{"formula": "K2CuAs", "sg": "Cmcm", "case": "electron carriers", "xc": "r2SCAN + spin-orbit coupling", "Seebeck coefficient at 600 K (doping 1e+18 per cm³) [μV/K]": -503, "Seebeck coefficient at 600 K (doping 1e+19 per cm³) [μV/K]": -308, "Seebeck coefficient at 600 K (doping 1e+20 per cm³) [μV/K]": -139, "Seebeck coefficient at 600 K (doping 1e+21 per cm³) [μV/K]": -64}
{"formula": "TeO3", "sg": "Pnna", "case": "free holes", "xc": "HSE06 + spin-orbit coupling", "Seebeck coefficient at 600 K (doping 1e+18 per cm³) [μV/K]": 750, "Seebeck coefficient at 600 K (doping 1e+19 per cm³) [μV/K]": 552, "Seebeck coefficient at 600 K (doping 1e+20 per cm³) [μV/K]": 355, "Seebeck coefficient at 600 K (doping 1e+21 per cm³) [μV/K]": 170}
{"formula": "Mn2GaCr3Se8", "sg": "R-3m", "case": "at T = 300 K", "xc": "r²SCAN", "median free path (heat carriers) [nm]": 110, "median speed (heat carriers) [km/s]": 2.4, "median lifetime (heat carriers) [ps]": 37}
{"formula": "Sr2CuO2Br", "sg": "R-3m", "case": "at T = 600 K", "xc": "r²SCAN", "lattice thermal conductivity (a) [W/(m K)]": 2.4, "lattice thermal conductivity (b) [W/(m K)]": 2.4, "lattice thermal conductivity (c) [W/(m K)]": 2.2}
{"formula": "Ta3S2", "sg": "Aem2", "case": "at T = 600 K", "xc": "r²SCAN", "cubic forces at classical thermal displacements percent of harmonic": 18, "four phonon percent of heat carrying phonons scattering": 5, "tunnelling percent of conductivity": 2}
{"formula": "NdMn2O5", "sg": "Pbam", "case": "at T = 600 K", "xc": "r2SCAN+U", "lattice thermal conductivity (a) [W/(m K)]": 4.9, "lattice thermal conductivity (b) [W/(m K)]": 6.3, "lattice thermal conductivity (c) [W/(m K)]": 7.4}
{"formula": "Al2SnO5", "sg": "Cmcm", "case": "free holes", "xc": "r2SCAN + spin-orbit coupling", "Seebeck coefficient at 300 K (doping 1e+18 per cm³) [μV/K]": 775, "Seebeck coefficient at 300 K (doping 1e+19 per cm³) [μV/K]": 576, "Seebeck coefficient at 300 K (doping 1e+20 per cm³) [μV/K]": 379, "Seebeck coefficient at 300 K (doping 1e+21 per cm³) [μV/K]": 187}
{"formula": "ZnInGaSe2S2", "sg": "C2", "xc": "r²SCAN", "remark": "without LO-TO splitting", "top optical phonon [cm-1]": 336}
{"formula": "LaScSe3", "sg": "Pnma", "xc": "r2SCAN+rVV10", "remark": "may be too low, without LO-TO splitting", "highest phonon frequency [cm-1]": 318}
{"formula": "Na6CoSe4", "sg": "P63mc", "case": "at T = 300 K", "xc": "r²SCAN", "lattice thermal conductivity [W/(m K)]": 1.1, "isotopically pure lattice thermal conductivity [W/(m K)]": 1.1, "lattice thermal conductivity in 100 nm grains [W/(m K)]": 0.87, "lattice thermal diffusivity [mm²/s]": 0.64, "isochoric heat capacity [MJ/(m³ K)]": 1.65, "heat capacity weighted anharmonic linewidth percent of frequency": 3.6}
{"formula": "GeSbF5", "sg": "P1", "xc": "r2SCAN+rVV10 and r2SCAN", "strongest Raman line [cm-1]": 485, "strongest Raman line percent of area": 12, "strongest Raman line efficiency [×10⁻⁹ per cm per sr]": 43, "total Raman efficiency [×10⁻⁹ per cm per sr]": 370, "mean electronic permittivity": 2.81}
{"formula": "ordered ZrSe1.5S1.5", "sg": "Pm", "xc": "r²SCAN", "powder d [pm/V]": 22.1, "largest d with pump and harmonic polarised alike [pm/V]": 52.6, "Miller ratio [pm/V]": 0.067}
{"formula": "CuBSeS", "sg": "Cc", "case": "electrons", "xc": "PBEsol on HSE06 bands + spin-orbit coupling", "density of states mass of all valleys at 300 K [m_e]": 0.42, "effective density of states at 300 K [×10¹⁹ per cm³]": 0.68, "modelled Seebeck coefficient at 1e18 per cm3 at 300 K [μV/K]": -340, "modelled highest power factor at 300 K [μW/(cm K²)]": 24, "electronic permittivity": 7.90, "static permittivity": 9.0}
{"formula": "t-ZrO2", "xc": "r²SCAN", "strongest Raman line [cm-1]": 300, "strongest Raman line percent of area": 52, "strongest Raman line efficiency [×10⁻⁹ per cm per sr]": 390, "total Raman efficiency [×10⁻⁹ per cm per sr]": 750, "mean electronic permittivity": 5.07, "measured": "electronic permittivity 4.9 (tetragonal, average over directions)"}
{"formula": "BiGa2Al(BO3)4", "sg": "C2", "case": "at T = 600 K", "xc": "r²SCAN", "lattice thermal conductivity (a) [W/(m K)]": 3.4, "lattice thermal conductivity (b) [W/(m K)]": 3.5, "lattice thermal conductivity (c) [W/(m K)]": 3.5}
{"formula": "Gd5Ru2O12", "sg": "C2/m", "case": "at T = 600 K", "xc": "r²SCAN", "lattice thermal conductivity within one 100 nm grain (a) [W/(m K)]": 3.2, "lattice thermal conductivity within one 100 nm grain (b) [W/(m K)]": 4.5, "lattice thermal conductivity within one 100 nm grain (c) [W/(m K)]": 2.7}